Simulation summary

Task: estimate the r2SCAN+D4 result for Ba2ZnH6 (#164) (+2.4% biaxial strain in the (0001) plane).
Answer: total energy per atom referenced to zero strain 5.271 meV/atom and average in-plane stress (tensile positive) 2.585 GPa

Task: estimate the HSE result for K2SrTa2O7 (I4/mmm).
Answer: calculated minimum direct energy gap 4.027 eV

Task: estimate the GGA-PBEsol result for CaPdCu4 (#216) (on the lattice of CaPdAg4) (remark: without LO-TO splitting).
Answer: highest optical phonon frequency at Γ 146 1/cm

Task: estimate the HISS result for KMgCdInSe2S2 (#5).
Answer: calculated electronic band gap 2.9 eV

Task: estimate the HSE result for Pd4Zn3Al (I4/mmm).
Answer: frequency of the lowest Γ-point optical mode (negative values denote imaginary frequencies) 87.76 1/cm

Q: What does r²SCAN give for ScHgZnAl (#216)?
A: The frequency of the lowest Γ-point optical mode (negative values denote imaginary frequencies) is 108.3 1/cm.

Task: estimate the PET-OMat-S (machine-learned potential) result for RuAuSn4 (#123).
Answer: atomic volume 24 A^3/atom

Task: estimate the PET-OMat-S+D3(BJ) (machine-learned potential) result for MgHg2ZnTe4 (#156).
Answer: Hill-averaged shear modulus G_H 12.64 GPa, VRH-averaged elastic modulus E 34.33 GPa, C11 56.54 GPa, C12 33.45 GPa, C13 28.09 GPa and C33 69.51 GPa

Task: estimate the N12 result for La2Pt3Si (#25).
Answer: electronic density of states near the Fermi level (within about 0.2 eV) 0.543 states/eV per atom

Q: What does LDA give for CuZnHgBS4 (I-4)?
A: The electron effective mass is 0.17 m₀.

Q: What does GGA-PBEsol give for MgHgZn2Te4 (#82)?
A: The electron effective mass is 0.08 m₀.

Q: What does rVV10 give for InSbS4 (#10) (-0.5% uniaxial strain along [010])?
A: The atomic volume is 23 A^3/atom.

Q: What does r2SCAN+D3(BJ) give for Cs2NaIrCl6 (Fm-3m) (+1.6% uniaxial strain along [110], other dimensions held)?
A: The frequency of the lowest Γ-point optical mode (negative values denote imaginary frequencies) is 51.37 1/cm, the average electronic part of the relative permittivity is 3.095 and the long-wavelength refractive index n_∞ averaged over polarisation directions is 1.759.

Task: estimate the LDA result for AgGeP (#160).
Answer: hole eff. mass (directional harmonic avg.) 0.264 m₀

Task: estimate the PET-MAD-S 1.6 (machine-learned potential) result for Li2AlBSe4 (#82).
Answer: Hill-averaged shear modulus G_H 24.78 GPa, VRH-averaged elastic modulus E 62.96 GPa, C11 74.68 GPa, C12 22.60 GPa, C13 38.59 GPa and C33 62.53 GPa

Q: What does LDA give for Ni3PtAu4 (#166)?
A: The magnetic moment per atom is 0.1 Bohr magnetons per atom.

Q: What does rev-vdW-DF2 give for nitrogen (N) (#15) (-1% uniaxial strain along [001])?
A: The total energy per atom referenced to zero strain is 0.036 meV/atom and the longitudinal stress in uniaxial tension (+) or compression (−) is -0.010 GPa.

Q: What does HSE give for Pb4Cd2S3Se3 (#12)?
A: The cell parameter a is 7.285 Å, the lattice parameter b is 12.51 Å, the c is 7.288 Å, the density ρ is 7.421 g/cm^3, the mean nearest-neighbour distance is 2.835 Å and the lattice angle β of the conventional cell is 110.9 deg.

Q: What does r²SCAN give for CaLaAuCu (F-43m)?
A: The density ρ is 7.522 g/cm^3, the mean nearest-neighbour distance is 3.158 Å, the cell parameter a is 7.294 Å and the mean distance d_avg of the 8 nearest atoms from the Au site is 3.158 Å.

Q: What does r²SCAN give for Hf4InGaO2 (#187)?
A: The atomic volume is 16 A^3/atom.

Task: estimate the GGA-PBEsol result for ordered RbSe0.75S0.25 (#156) (remark: doubtful).
Answer: static dielectric constant κ 7

Task: estimate the r²SCAN result for Ca4Nb2S9 (#176) (remark: without LO-TO splitting).
Answer: highest optical phonon frequency at Γ 429 1/cm

Q: What does PET-MAD-S 1.6 (machine-learned potential) give for ScAl2BN4 (#6) (remark: doubtful: the cell and its end members may not have kept one structure)?
A: The mixing energy relative to ScAl3N4 and ScB3N4 in the Pm structure is 172.2 meV/atom.

Task: estimate the LDA result for Rb2AuCuTe2 (P-6m2) (remark: doubtful: it includes the strain energy of another functional's geometry).
Answer: E_f -0.6 eV per atom